formula	space group	functional	remark	energy of mixing from Mg3Bi2 and Mg3As2 in the P-3m1 structure [meV/atom]
monoclinic Mg$_6$Bi$_3$As	No. 8	LDA	doubtful: it includes the strain energy of another functional's geometry	25.55